Crystal & Case & Method & Remark & Result \\
\hline
Ga-Zn-O in the amorphous phase (Ga:Zn at. ratio 1:2) & Zn atom (bonded to 4 O; 3.72 Å from the defect) at an O vacancy holding one H (charge +1; as H on metal; the missing O was bonded to 2 Ga and 1 Zn; nearest metals Ga at 2.1 Å, Zn at 2.3 Å, Ga at 2.4 Å, Ga at 3.0 Å and Zn at 3.2 Å) & r2SCAN meta-GGA & not checked against measurements; a learned potential made the glass; includes a lasting rearrangement of the glass; without the cell's charged background, about 0.2 eV higher per unit of positive charge; with the core hole its sign may differ & initial-state Zn 1s core-level shift (CLS) from the mean Zn binding energy in the defect-free film -0.01 eV; defect-induced initial-state shift in the Zn 1s binding energy of the same atom 0.08 eV \\
amorphous In-Ga-Zn-O (In:Ga:Zn = 5:1:6) & Zn atom (bonded to 5 O; 3.16 Å from the defect) at an O vacancy holding one H (charge -1; as H on metal; the missing O was bonded to 2 In and 1 Ga; nearest metals Ga at 1.6 Å, In at 1.7 Å, In at 2.4 Å, Zn at 3.3 Å and Zn at 3.7 Å) & r2SCAN meta-GGA & not checked against measurements; a learned potential made the glass; it may ionize in a larger cell; metals trap two of the electrons, and in HSE06 such forms are almost never as stable as charge +1; without the cell's charged background, about 0.2 eV higher per unit of positive charge; with the core hole its sign may differ & initial-state Zn 1s core-level shift (CLS) from the mean Zn binding energy in the defect-free film 0.23 eV; defect-induced initial-state shift in the Zn 1s binding energy of the same atom 0.07 eV \\
amorphous In-Ga-Zn oxide (In:Ga:Zn = 2:1:3) & Zn atom (bonded to 4 O; 2.49 Å from the defect) at interstitial H (charge -1; as a hydroxyl; nearest metals Zn at 2.5 Å, Zn at 2.6 Å, Zn at 2.6 Å, Ga at 2.7 Å and In at 2.7 Å) & r2SCAN meta-GGA & not checked against measurements; a learned potential made the glass; it may ionize in a larger cell; metals trap two of the electrons, and in HSE06 such forms are almost never as stable as charge +1; without the cell's charged background, about 0.2 eV higher per unit of positive charge; with the core hole its sign may differ & initial-state Zn 1s core-level shift (CLS) from the mean Zn binding energy in the defect-free film -0.02 eV; defect-induced initial-state shift in the Zn 1s binding energy of the same atom -0.28 eV \\
amorphous Ga-Zn oxide (Ga:Zn = 2:1) & Zn atom (bonded to 4 O; 2.93 Å from the defect) at interstitial H (charge +1; as a hydroxyl; nearest metals Ga at 2.5 Å, Ga at 2.6 Å, Ga at 2.7 Å, Zn at 2.9 Å and Ga at 2.9 Å) & r2SCAN meta-GGA & not checked against measurements; a learned potential made the glass; includes a lasting rearrangement of the glass; without the cell's charged background, about 0.2 eV higher per unit of positive charge; with the core hole its sign may differ & initial-state Zn 1s core-level shift (CLS) from the mean Zn binding energy in the defect-free film 0.19 eV; defect-induced initial-state shift in the Zn 1s binding energy of the same atom 0.16 eV \\
In-Zn-O in the amorphous phase (In:Zn at. ratio 1:3) & Zn atom (bonded to 3 O; to 4 O without the defect; 1.55 Å from the defect) at an O vacancy (charge 0; the missing O was bonded to 1 In and 3 Zn; nearest metals Zn at 1.6 Å, Zn at 1.8 Å, Zn at 1.8 Å, In at 2.6 Å and Zn at 3.1 Å) & r2SCAN meta-GGA & not checked against measurements; a learned potential made the glass; with the core hole its sign may differ & initial-state Zn 1s core-level shift (CLS) from the mean Zn binding energy in the defect-free film 0.70 eV; defect-induced initial-state shift in the Zn 1s binding energy of the same atom 0.69 eV \\
amorphous In-Ga-Zn-O (In:Ga:Zn = 3:1:1) & Zn atom (with a share of the trapped electrons; neighbours O at 1.98 and 1.99 Å; nearest metal In at 2.55 Å; 5.41 Å from the defect) at interstitial H (charge -1; as a hydroxyl; nearest metals Ga at 2.5 Å, In at 2.7 Å, Ga at 2.7 Å, In at 2.9 Å and Ga at 3.1 Å) & r2SCAN meta-GGA & not checked against measurements; a learned potential made the glass; it may ionize in a larger cell; metals trap two of the electrons, and in HSE06 such forms are almost never as stable as charge +1; includes a lasting rearrangement of the glass; without the cell's charged background, about 0.2 eV higher per unit of positive charge; with the core hole its sign may differ & initial-state Zn 1s core-level shift (CLS) from the mean Zn binding energy in the defect-free film 1.10 eV; defect-induced initial-state shift in the Zn 1s binding energy of the same atom 0.46 eV \\
amorphous In-Ga-Zn-O (In:Ga:Zn = 1:3:2) & Zn atom (bonded to 4 O; 3.34 Å from the defect) at an O vacancy (charge 0; the missing O was bonded to 2 In and 1 Ga; nearest metals In at 1.3 Å, In at 1.8 Å, Ga at 2.9 Å, Zn at 3.3 Å and Zn at 3.5 Å) & r2SCAN meta-GGA & not checked against measurements; a learned potential made the glass; with the core hole its sign may differ & initial-state Zn 1s core-level shift (CLS) from the mean Zn binding energy in the defect-free film -0.27 eV; defect-induced initial-state shift in the Zn 1s binding energy of the same atom -0.24 eV \\
amorphous In-Ga-Zn-O (In:Ga:Zn = 2:1:2) & Zn atom (neighbours O at 1.89, 1.92, 2.01 and 2.05 Å; nearest metal In at 2.87 Å), defect-free, quenched sample 6 & r2SCAN meta-GGA & not checked against measurements; a learned potential made the glass & initial-state Zn 1s core-level shift (CLS) from the mean Zn binding energy in the defect-free film 0.04 eV \\
low-density amorphous structure of InGaZnO$_{4}$ at 5.53 grams per cubic centimetre & Zn atom (bonded to 5 O; 2.73 Å from the defect) at two interstitial H from a split H2 (charge 0; as one H on metal and a hydroxyl; the metals nearest to either H are Zn at 1.6 Å, Ga at 2.4 Å, Zn at 2.5 Å, Ga at 2.6 Å and Zn at 2.7 Å) & r2SCAN meta-GGA & not checked against measurements; a learned potential made the glass; with the core hole its sign may differ & initial-state Zn 1s core-level shift (CLS) from the mean Zn binding energy in the defect-free film -0.70 eV; defect-induced initial-state shift in the Zn 1s binding energy of the same atom 0.03 eV \\
amorphous In-Ga-Zn-O (In:Ga:Zn = 1:3:6) & Zn atom (bonded to 4 O; 3.60 Å from the defect) at interstitial H (charge -1; as H on metal; nearest metals Zn at 1.6 Å, Zn at 1.9 Å, Zn at 2.7 Å, Ga at 2.9 Å and Zn at 3.3 Å) & r2SCAN meta-GGA & not checked against measurements; a learned potential made the glass; usually not the lowest form at this charge; includes a lasting rearrangement of the glass; without the cell's charged background, about 0.2 eV higher per unit of positive charge; with the core hole its sign may differ & initial-state Zn 1s core-level shift (CLS) from the mean Zn binding energy in the defect-free film 0.16 eV; defect-induced initial-state shift in the Zn 1s binding energy of the same atom 0.01 eV \\
amorphous In-Ga-Zn-O (In:Ga:Zn = 4:1:1) & Zn atom (bonded to 5 O; to 4 O without the defect; 3.35 Å from the defect) at interstitial H (charge -1; as a hydroxyl; nearest metals Zn at 2.4 Å, In at 2.7 Å, In at 3.1 Å, Ga at 3.1 Å and Ga at 3.2 Å) & r2SCAN meta-GGA & not checked against measurements; a learned potential made the glass; it may ionize in a larger cell; metals trap two of the electrons, and in HSE06 such forms are almost never as stable as charge +1; includes a lasting rearrangement of the glass; without the cell's charged background, about 0.2 eV higher per unit of positive charge; with the core hole its sign may differ & initial-state Zn 1s core-level shift (CLS) from the mean Zn binding energy in the defect-free film 0.41 eV; defect-induced initial-state shift in the Zn 1s binding energy of the same atom 0.12 eV \\
In-Zn-O in the amorphous phase (In:Zn at. ratio 1:2) & Zn atom (bonded to 4 O; 3.11 Å from the defect) at interstitial H (charge -1; as a hydroxyl; nearest metals Zn at 2.2 Å, Zn at 2.4 Å, Zn at 2.5 Å, Zn at 2.5 Å and Zn at 2.6 Å) & r2SCAN meta-GGA & not checked against measurements; a learned potential made the glass; it may ionize in a larger cell; metals trap two of the electrons, and in HSE06 such forms are almost never as stable as charge +1; includes a lasting rearrangement of the glass; without the cell's charged background, about 0.2 eV higher per unit of positive charge; with the core hole its sign may differ & initial-state Zn 1s core-level shift (CLS) from the mean Zn binding energy in the defect-free film 0.18 eV; defect-induced initial-state shift in the Zn 1s binding energy of the same atom 0.10 eV \\
Ga-Zn-O in the amorphous phase (Ga:Zn at. ratio 1:1) & Zn atom (bonded to 4 O; 3.66 Å from the defect) at an O vacancy holding two H (charge +2; as one H on metal and a hydroxyl; the missing O was bonded to 2 Ga and 1 Zn; nearest metals Ga at 1.5 Å, Zn at 2.4 Å, Ga at 2.5 Å, Zn at 3.1 Å and Zn at 3.3 Å) & r2SCAN meta-GGA & not checked against measurements; a learned potential made the glass; without the cell's charged background, about 0.2 eV higher per unit of positive charge; with the core hole its sign may differ & initial-state Zn 1s core-level shift (CLS) from the mean Zn binding energy in the defect-free film 0.76 eV; defect-induced initial-state shift in the Zn 1s binding energy of the same atom 0.37 eV \\
amorphous In-Ga-Zn-O (In:Ga:Zn = 3:2:1) & Zn atom (bonded to 4 O; 3.38 Å from the defect) at interstitial H (charge -1; as H on metal; nearest metals Zn at 1.7 Å, In at 2.0 Å, Ga at 3.0 Å, In at 3.3 Å and Zn at 3.4 Å) & r2SCAN meta-GGA & not checked against measurements; a learned potential made the glass; usually not the lowest form at this charge; includes a lasting rearrangement of the glass; without the cell's charged background, about 0.2 eV higher per unit of positive charge; with the core hole its sign may differ & initial-state Zn 1s core-level shift (CLS) from the mean Zn binding energy in the defect-free film -0.37 eV; defect-induced initial-state shift in the Zn 1s binding energy of the same atom 0.20 eV \\
amorphous In-Zn oxide (In:Zn = 1:5) & Zn atom (bonded to 4 O; 3.78 Å from the defect) at an O vacancy (charge +2; the missing O was bonded to 1 In and 3 Zn; nearest metals Zn at 1.7 Å, Zn at 1.9 Å, Zn at 2.5 Å, In at 2.7 Å and Zn at 3.3 Å) & r2SCAN meta-GGA & not checked against measurements; a learned potential made the glass; includes a lasting rearrangement of the glass; without the cell's charged background, about 0.2 eV higher per unit of positive charge; with the core hole its sign may differ & initial-state Zn 1s core-level shift (CLS) from the mean Zn binding energy in the defect-free film 0.23 eV; defect-induced initial-state shift in the Zn 1s binding energy of the same atom 0.45 eV \\
amorphous In-Ga-Zn oxide (In:Ga:Zn = 1:1:2) & Zn atom (bonded to 4 O; 3.64 Å from the defect) at an O vacancy (charge +2; the missing O was bonded to 4 In; nearest metals In at 2.3 Å, In at 2.4 Å, In at 2.4 Å, Zn at 2.8 Å and In at 3.3 Å) & r2SCAN meta-GGA & not checked against measurements; a learned potential made the glass; includes a lasting rearrangement of the glass; without the cell's charged background, about 0.2 eV higher per unit of positive charge; with the core hole its sign may differ & initial-state Zn 1s core-level shift (CLS) from the mean Zn binding energy in the defect-free film -0.07 eV; defect-induced initial-state shift in the Zn 1s binding energy of the same atom -0.02 eV \\